Simulation summary

crystal  space group  case  method  remark  result
bare Ru(0001) surface  -  inhibitor layer of butanal (bound by butanal → C4H7O* + ½ H2), surface cell area 1.57 nm²  r2SCAN+rVV10  this method missed its lab check on layers' densities and losses  ΔE_rxn per added molecule, 3.8 → 4.4 nm⁻² 0.04 eV
reaction Mo(CH2CHCH2)Cp(CO)* → MoCp(CO)* + CH2CHCH2* on Mo(110)  -  -  harmonic transition-state theory on r2SCAN+rVV10//rev-vdW-DF2  the same calculation in rev-vdW-DF2 missed its lab check on barriers  log10(k_1/s⁻¹), forward step, T = 200 °C 9.9; log10(k_1/s⁻¹), forward step, T = 300 °C 10.4; log10(k_1/s⁻¹), forward step, T = 400 °C 10.9
AlLaSi2  P-3m1, No. 164  r2SCAN-optimized geometry  HSE06 + Boltzmann transport with a constant mean free path  the same calculation in r2SCAN missed its lab check; so anisotropic that a polycrystal's value can lie far from the mean  apparent carrier concentration from the magnitude of the mean Hall coefficient at 295 K 0.524 ×10²² cm⁻³; Hall mobility at 295 K normalized to a 1 nm mean free path 4.72 cm²/Vs
bare TiN(100)  -  MoO2Cl2 adsorbed on a full inhibitor layer of butylamine (bound by BuNH2 → C4H10N* + ½ H2; 5.6 per nm²), 1.78 nm² cell  rev-vdW-DF2//r2SCAN+rVV10  not checked against measurements; it binds more strongly between the inhibitors  energy of molecular adsorption, with negative values meaning bound -0.55 eV